With HSE06, we obtain for an O vacancy with added OH near the interface of nitrided SiO2 on the polar faces of 4H-SiC (0.9 Å inside the nitrided a-SiO2 layer from interface 1, the (0001) Si face of 4H-SiC) (remark: one site in one model; a lower structure may be missing; this method missed its lab check) a transition level above valence band of 4H-SiC (+1/-1) of 3.05 eV.